Computed values

Crystal & Symmetry & System & Theory & Energy of substitution [eV] \\
\hline
HfPdZn4 & P6/mmm, hexagonal & point defect Cd_Zn, 1 out of 24 & HSE06 & 0.5 \\